Computed values

O_i^0 in ordered Sn0.5Ge0.25Si0.25 [Cm] (24-atom simulation cell) was studied in LDA (remark: doubtful: the average over energy may be far from the value at the Fermi level itself, and can even change the other way), where its near-Fermi-level density of states (DOS, window half-width ≈ 0.4 eV) equals 0.056 states/eV per atom.